First-principles data

At the r2SCAN meta-GGA level, W2MoC3 (P-6m2, No. 187) shows a second-order elastic constant C33 of 955.5 GPa, a second-order elastic constant C44 of 297.5 GPa, an isotropically averaged Drude plasma energy of 3.493 eV, an ωp (basal plane) of 3.615 eV, a Drude ħω_p (c-axis component) of 3.238 eV and an orientation-averaged ρλ product of 22.82 10⁻¹⁶ Ω m².